HSE06 predicts that the complex formed by Al substituting for Hf and Sn substituting for Hf in monoclinic hafnium oxide (space group P2$_1$/c) (lowest formation energy configuration for each q) (remark: not checked against measurements) has a defect relaxation volume in charge state -1 at E$_F$ = E$_{VBM}$ of -3.7 Å^3, a relaxation volume (charge state -1, electron reservoir at the CBM) of -3.8 Å^3, a biaxial strain coefficient of the formation energy ((001) plane, tensile strain positive) in charge state -1, Fermi energy at the valence-band maximum of 186 meV/% and a ∂E$_{form}$/∂ε for [100] uniaxial loading with free lateral relaxation, tensile strain positive, charge -1, Fermi energy at the VBM of -5 meV/%.
DD-r²SCAN predicts that C on As's site next to S on As's site in zinc-blende GaAs (space group F-43m) (in its lowest form at each charge) has a defect relaxation volume for q = 0 of -29.5 Å^3, a minimum dE_f/dε over defect orientations for biaxial tensile strain in the (001) plane, charge state 0 of 150 meV/%, a max. slope of formation energy vs. (001) biaxial tensile strain across orientational variants of the defect, charge 0 of 162 meV/%, a strain derivative of the defect formation energy for uniaxial stress along [110] (tensile strain positive), charge state 0, minimum over defect orientations of 66 meV/% and a highest slope of formation energy vs. tensile strain among defect orientations, uniaxial stress along [110], charge 0 of 84 meV/%.
HSE06 gives the complex formed by a Ga vacancy and the H interstitial in gallium antimonide (lowest formation energy configuration for each q) (remark: not checked against measurements) a defect relaxation volume in charge state -1 at E$_F$ = E$_{VBM}$ of -11.9 Å^3, a relaxation volume (charge state -1, electron reservoir at the CBM) of -36.4 Å^3, a minimum dE_f/dε over defect orientations for biaxial tensile strain in the (001) plane, q = -1, E$_F$ at the VBM of 21 meV/%, a (dE_f/dε_∥)_max over orientations, (001) biaxial strain, tension positive, q = -1, E$_F$ = E$_{VBM}$ of 59 meV/%, a rate of change of the formation energy with uniaxial-stress tensile strain along [110], q = -1, Fermi energy at the valence band edge, lowest value over orientations of -4 meV/% and a formation energy change per unit tensile strain under [110] uniaxial stress, highest value over orientations, q = -1, E$_F$ at the valence band maximum of 48 meV/%.
HSE06 gives Ga on In's site next to Mo on In's site in bixbyite In2O3 (space group Ia-3) (in its lowest form at each charge) (remark: not checked against measurements) a defect relaxation volume in charge state +1 at E$_F$ = E$_{VBM}$ of -12.1 Å^3 and a relaxation volume (charge state +1, electron reservoir at the CBM) of -6.2 Å^3.
DD-r²SCAN gives the complex formed by N substituting for O and Si substituting for Al in sapphire (alumina) (lowest formation energy configuration for each q) (remark: not checked against measurements) a defect relaxation volume for q = 0 of -0.9 Å^3, a slope of the defect formation energy versus biaxial strain in the (001) plane (tensile positive) for charge state 0 of 22 meV/%, a strain derivative of the defect formation energy for uniaxial stress along [100] (tensile strain positive), charge state 0, minimum over defect orientations of -1 meV/% and a highest slope of formation energy vs. tensile strain among defect orientations, uniaxial stress along [100], charge 0 of 21 meV/%.
r2SCAN predicts that the complex formed by N substituting for S and a S vacancy in zinc-blende ZnS (lowest-energy structure on the migration pathway) (remark: not checked against measurements) has a defect relaxation volume in charge state +1 at E$_F$ = E$_{VBM}$ of -1.7 Å^3 and a relaxation volume (charge state +1, electron reservoir at the CBM) of 7.6 Å^3.
HSE06 predicts that Mg on Hf's site next to W on Hf's site in HfZrO4 (space group Pc) (an ordered alloy, in its lowest form at each charge) (remark: not checked against measurements) has a defect relaxation volume in charge state -2 at E$_F$ = E$_{VBM}$ of -0.5 Å^3 and a relaxation volume (charge state -2, electron reservoir at the CBM) of -4.0 Å^3.
HSE06 predicts that C on N's site next to interstitial H in Si2N2O (space group Cmc21) (in its lowest form at each charge) (remark: not checked against measurements) has a defect relaxation volume for q = 0 of 2.6 Å^3, a slope of the defect formation energy versus biaxial strain in the (001) plane (tensile positive) for charge state 0 of -17 meV/% and a formation energy change per unit tensile strain under [100] uniaxial stress, defect charge 0 of -2 meV/%.
DD-r²SCAN predicts that the complex formed by Cd substituting for Ga and a N vacancy in gallium nitride (lowest formation energy configuration for each q) (remark: not checked against measurements) has a defect relaxation volume for q = 0 of 2.8 Å^3, a slope of the defect formation energy versus biaxial strain in the (001) plane (tensile positive) for charge state 0 of -36 meV/%, a strain derivative of the defect formation energy for uniaxial stress along [100] (tensile strain positive), charge state 0, minimum over defect orientations of -31 meV/% and a highest slope of formation energy vs. tensile strain among defect orientations, uniaxial stress along [100], charge 0 of -2 meV/%.
r2SCAN gives the complex formed by F substituting for O and Zr substituting for Y in bixbyite yttrium oxide (lowest formation energy configuration for each q) (remark: not checked against measurements) a defect relaxation volume in charge state +1 at E$_F$ = E$_{VBM}$ of -2.4 Å^3 and a relaxation volume (charge state +1, electron reservoir at the CBM) of 1.9 Å^3.
r2SCAN predicts that the complex formed by a substitutional Se dopant and the H interstitial in silicon (lowest formation energy configuration for each q) has a defect relaxation volume for q = 0 of 8.5 Å^3, a slope of the defect formation energy versus biaxial strain in the (001) plane (tensile positive) for charge state 0 of -65 meV/%, a strain derivative of the defect formation energy for uniaxial stress along [110] (tensile strain positive), charge state 0, minimum over defect orientations of -31 meV/% and a highest slope of formation energy vs. tensile strain among defect orientations, uniaxial stress along [110], charge 0 of -30 meV/%.
r2SCAN gives C on O's site next to Ge on Ga's site in beta-Ga2O3 (space group C2/m) (in its lowest form at each charge) (remark: not checked against measurements) a defect relaxation volume in charge state +1 at E$_F$ = E$_{VBM}$ of 4.0 Å^3, a relaxation volume (charge state +1, electron reservoir at the CBM) of 11.3 Å^3, a biaxial strain coefficient of the formation energy ((001) plane, tensile strain positive) in charge state +1, Fermi energy at the valence-band maximum of -224 meV/% and a ∂E$_{form}$/∂ε for [100] uniaxial loading with free lateral relaxation, tensile strain positive, charge +1, Fermi energy at the VBM of -94 meV/%.
DD-r²SCAN gives the complex formed by Si substituting for Al and Zn substituting for Al in aluminum nitride (lowest formation energy configuration for each q) (remark: not checked against measurements) a defect relaxation volume for q = 0 of 0.1 Å^3, a slope of the defect formation energy versus biaxial strain in the (001) plane (tensile positive) for charge state 0 of 8 meV/%, a strain derivative of the defect formation energy for uniaxial stress along [100] (tensile strain positive), charge state 0, minimum over defect orientations of -5 meV/% and a highest slope of formation energy vs. tensile strain among defect orientations, uniaxial stress along [100], charge 0 of 7 meV/%.
r2SCAN predicts that the complex formed by B substituting for Si and Be substituting for Si in 4H-silicon carbide (lowest formation energy configuration for each q) (remark: the pair may not be bound; not checked against measurements) has a defect relaxation volume in charge state -2 at E$_F$ = E$_{VBM}$ of -6.0 Å^3, a relaxation volume (charge state -2, electron reservoir at the CBM) of -6.7 Å^3, a biaxial strain coefficient of the formation energy ((001) plane, tensile strain positive) in charge state -2, Fermi energy at the valence-band maximum of 224 meV/%, a rate of change of the formation energy with uniaxial-stress tensile strain along [100], q = -2, Fermi energy at the valence band edge, lowest value over orientations of 80 meV/% and a formation energy change per unit tensile strain under [100] uniaxial stress, highest value over orientations, q = -2, E$_F$ at the valence band maximum of 96 meV/%.
DD-r²SCAN predicts that vanadium substituting for Al in aluminum arsenide (lowest formation energy configuration for each q) (remark: not checked against measurements) has a defect relaxation volume for q = 0 of 2.6 Å^3, a slope of the defect formation energy versus biaxial strain in the (001) plane (tensile positive) for charge state 0 of -13 meV/% and a formation energy change per unit tensile strain under [110] uniaxial stress, defect charge 0 of -7 meV/%.
r2SCAN predicts that one added atom of aluminum in CuAl (space group C2/m) (on the Cu sublattice, displacing the host Cu, monoclinic cell with β = 125°) has a ΔV$_{rel}$, 240-site supercell of 15.1 Å^3 and a distance from the point-defect atom to the closest copper atom of 2.49 Å.
r2SCAN gives Hg substituting for Ga in CuAu-I ordered InGaAs$_2$ (space group P-4m2) (ordered alloy, lowest-energy configuration for each charge state) (remark: not checked against measurements) a defect relaxation volume in charge state -1 at E$_F$ = E$_{VBM}$ of 10.3 Å^3, a relaxation volume (charge state -1, electron reservoir at the CBM) of -5.1 Å^3, a biaxial strain coefficient of the formation energy ((001) plane, tensile strain positive) in charge state -1, Fermi energy at the valence-band maximum of -21 meV/% and a change in formation energy per unit tensile strain under uniaxial stress along [100] of the tetragonal cell, charge state -1, Fermi level at the valence band maximum of -11 meV/%.
r²SCAN (VASP) predicts that W on Al's site at the coherent twin boundary on (111) in Al3Sc (space group Pm-3m) (a mirror twin) has a relaxation volume at a bulk-like site far from the fault plane of 2.6 Å^3.
r2SCAN gives the complex formed by Al substituting for Ge and Y substituting for Ge in α-quartz germanium dioxide (lowest formation energy configuration for each q) (remark: not checked against measurements) a defect relaxation volume in charge state -1 at E$_F$ = E$_{VBM}$ of 20.6 Å^3 and a relaxation volume (charge state -1, electron reservoir at the CBM) of 14.0 Å^3.
DD-r²SCAN predicts that the complex formed by Ga substituting for Zn and a Zn vacancy in zinc oxide (lowest formation energy configuration for each q) (remark: not checked against measurements) has a defect relaxation volume in charge state -1 at E$_F$ = E$_{VBM}$ of 0.0 Å^3, a relaxation volume (charge state -1, electron reservoir at the CBM) of -2.5 Å^3, a biaxial strain coefficient of the formation energy ((001) plane, tensile strain positive) in charge state -1, Fermi energy at the valence-band maximum of -14 meV/% and a ∂E$_{form}$/∂ε for [100] uniaxial loading with free lateral relaxation, tensile strain positive, charge -1, Fermi energy at the VBM of -4 meV/%.
HSE06 gives the complex formed by Li substituting for Be and the H interstitial in α-beryllium oxide (lowest formation energy configuration for each q) (remark: the pair may not be bound; not checked against measurements) a defect relaxation volume in charge state -2 at E$_F$ = E$_{VBM}$ of 12.7 Å^3, a relaxation volume (charge state -2, electron reservoir at the CBM) of -3.3 Å^3, a biaxial strain coefficient of the formation energy ((001) plane, tensile strain positive) in charge state -2, Fermi energy at the valence-band maximum of -406 meV/%, a rate of change of the formation energy with uniaxial-stress tensile strain along [100], q = -2, Fermi energy at the valence band edge, lowest value over orientations of -159 meV/% and a formation energy change per unit tensile strain under [100] uniaxial stress, highest value over orientations, q = -2, E$_F$ at the valence band maximum of -149 meV/%.
r2SCAN gives the complex formed by Be substituting for B and C substituting for As in c-boron arsenide (lowest formation energy configuration for each q) (remark: the pair may not be bound; not checked against measurements) a defect relaxation volume in charge state -2 at E$_F$ = E$_{VBM}$ of -10.7 Å^3, a relaxation volume (charge state -2, electron reservoir at the CBM) of -8.5 Å^3, a biaxial strain coefficient of the formation energy ((001) plane, tensile strain positive) in charge state -2, Fermi energy at the valence-band maximum of 145 meV/%, a rate of change of the formation energy with uniaxial-stress tensile strain along [110], q = -2, Fermi energy at the valence band edge, lowest value over orientations of 60 meV/% and a formation energy change per unit tensile strain under [110] uniaxial stress, highest value over orientations, q = -2, E$_F$ at the valence band maximum of 82 meV/%.
DD-r²SCAN predicts that Hf on Si's site next to P on Si's site in β-Si3N4 (space group P63/m) (in its lowest form at each charge) (remark: not checked against measurements) has a defect relaxation volume in charge state +1 at E$_F$ = E$_{VBM}$ of 8.8 Å^3, a relaxation volume (charge state +1, electron reservoir at the CBM) of 11.0 Å^3, a biaxial strain coefficient of the formation energy ((001) plane, tensile strain positive) in charge state +1, Fermi energy at the valence-band maximum of -207 meV/%, a rate of change of the formation energy with uniaxial-stress tensile strain along [100], q = +1, Fermi energy at the valence band edge, lowest value over orientations of -154 meV/% and a formation energy change per unit tensile strain under [100] uniaxial stress, highest value over orientations, q = +1, E$_F$ at the valence band maximum of -10 meV/%.
HSE06 gives Sc on Zn's site in zinc-blende ZnSe (space group F-43m) (in its lowest form at each charge) (remark: not checked against measurements) a defect relaxation volume in charge state +1 at E$_F$ = E$_{VBM}$ of 14.2 Å^3, a relaxation volume (charge state +1, electron reservoir at the CBM) of 25.7 Å^3, a biaxial strain coefficient of the formation energy ((001) plane, tensile strain positive) in charge state +1, Fermi energy at the valence-band maximum of -47 meV/% and a ∂E$_{form}$/∂ε for [110] uniaxial loading with free lateral relaxation, tensile strain positive, charge +1, Fermi energy at the VBM of -23 meV/%.
r²SCAN (VASP) predicts that nitrogen on a phosphorus site at a coherent twin boundary (CTB) on (111) in boron phosphide (space group F-43m) (rotational twin, charge state 0) has a relaxation volume at a bulk-like site far from the fault plane of -12.6 Å^3.
r2SCAN gives the complex formed by Si substituting for Ga and Te substituting for P in gallium phosphide (lowest formation energy configuration for each q) (remark: not checked against measurements) a defect relaxation volume for q = 0 of 13.0 Å^3, a slope of the defect formation energy versus biaxial strain in the (001) plane (tensile positive) for charge state 0 of -82 meV/%, a strain derivative of the defect formation energy for uniaxial stress along [110] (tensile strain positive), charge state 0, minimum over defect orientations of -54 meV/% and a highest slope of formation energy vs. tensile strain among defect orientations, uniaxial stress along [110], charge 0 of -26 meV/%.
HSE06 predicts that the complex formed by Al substituting for Zr and Ta substituting for Zr in monoclinic zirconia (space group P2$_1$/c) (lowest formation energy configuration for each q) (remark: not checked against measurements) has a defect relaxation volume in charge state -1 at E$_F$ = E$_{VBM}$ of -7.4 Å^3 and a relaxation volume (charge state -1, electron reservoir at the CBM) of -6.8 Å^3.
r2SCAN gives the Sn interstitial in magnesium oxide (lowest-energy structure on the migration pathway) (remark: not checked against measurements) a defect relaxation volume in charge state +2 at E$_F$ = E$_{VBM}$ of 39.1 Å^3 and a relaxation volume (charge state +2, electron reservoir at the CBM) of 58.7 Å^3.
RPBE predicts that the complex formed by a substitutional Mg dopant and a monovacancy in nickel (lowest-energy structure on the migration pathway) (remark: this method missed its lab check) has a defect relaxation volume of 1.3 Å^3.
r2SCAN gives the complex formed by a substitutional As dopant and a substitutional In dopant in germanium (lowest formation energy configuration for each q) a defect relaxation volume for q = 0 of 12.2 Å^3, a slope of the defect formation energy versus biaxial strain in the (001) plane (tensile positive) for charge state 0 of -71 meV/%, a strain derivative of the defect formation energy for uniaxial stress along [110] (tensile strain positive), charge state 0, minimum over defect orientations of -37 meV/% and a highest slope of formation energy vs. tensile strain among defect orientations, uniaxial stress along [110], charge 0 of -33 meV/%.
HSE06 predicts that the Hf interstitial in indium phosphide (lowest-energy structure on the migration pathway) (remark: the same calculation in r2SCAN missed its lab check) has a defect relaxation volume in charge state +2 at E$_F$ = E$_{VBM}$ of 29.5 Å^3 and a relaxation volume (charge state +2, electron reservoir at the CBM) of 57.9 Å^3.
r2SCAN predicts that the V_Ni–He complex in Ni$_2$Al$_3$ (space group P-3m1) (8 Al and 5 Ni around the helium atom) (remark: rough, from a coarse k-mesh) has a defect relaxation volume of 2.3 Å^3.